Computed values

| compound | functional | shortest bond from adsorbate Ir to surface Ir [Å] | shortest bond from adsorbate P to surface Ir [Å] | shortest bond from adsorbate H to surface Ir [Å] | longest Ir-P bond length within the adsorbate [Å] | longest F-P bond length within the adsorbate [Å] | Ir-H bond length within the adsorbate [Å] |
|---|---|---|---|---|---|---|---|
| IrH(PF3)3 on Ir(111) | rev-vdW-DF2 | 2.62 | 2.51 | 1.71 | 2.35 | 1.64 | 1.95 |